LDA predicts that ZnPdF6 in R-3, rhombohedral (compare: mixture) has a DFT-LDA bandgap E_g of 1.75 eV.

LDA predicts that Tm2In in P6_3/mmc, hexagonal (compare: mixture) (remark: 4f levels left out) has a DFT-LDA bandgap E_g of 0.00 eV.

LDA predicts that CrBO3 in Pnma, orthorhombic (compare: structure) has a DFT-LDA bandgap E_g of 0.70 eV.

LDA predicts that Ca(ClO4)2 in Fddd, orthorhombic (compare: mixture) has a DFT-LDA bandgap E_g of 5.69 eV.

LDA gives BaGdThAs3 in P3m1, trigonal (compare: mixture) a DFT-LDA bandgap E_g of 0.00 eV.

LDA gives BaF2 in P4/nmm, tetragonal (compare: structure) a DFT-LDA bandgap E_g of 6.24 eV. Measurements on BaF2 (Fm-3m) find a band gap of 10.6 eV.

LDA predicts that NaSbF6 in R-3, rhombohedral (compare: elements) has a DFT-LDA bandgap E_g of 5.23 eV.

LDA gives CsCuF3 in Pbcn, orthorhombic (compare: structure) a DFT-LDA bandgap E_g of 0.65 eV.

LDA predicts that AlB2-type TaB2 in P6/mmm (compare: mixture) has a DFT-LDA bandgap E_g of 0.00 eV. In experiments on it, the band gap is 0 eV (metallic, no gap).

LDA gives Au4BrCl3 in Pmm2 (compare: mixture) a DFT-LDA bandgap E_g of 1.35 eV.

LDA predicts that Li2AgBi in F-43m, cubic (compare: mixture) has a DFT-LDA bandgap E_g of 0.00 eV.

LDA gives ScPdAs in P-62m, hexagonal (compare: structure) a DFT-LDA bandgap E_g of 0.00 eV.

LDA gives NiAs-type PdSb (compare: mixture) a DFT-LDA bandgap E_g of 0.00 eV. Experiment gives it a band gap of 0 eV (B8_1, a metal, no gap).

LDA gives NaLi5(CO3)3 in P1, triclinic (compare: mixture) a DFT-LDA bandgap E_g of 4.60 eV.

LDA predicts that HoNiSb2 in P4/nmm, tetragonal (compare: mixture) (remark: 4f levels left out) has a DFT-LDA bandgap E_g of 0.00 eV.

LDA predicts that BaAg2(CN)4 in I4/mmm, tetragonal (compare: mixture) has a DFT-LDA bandgap E_g of 0.79 eV.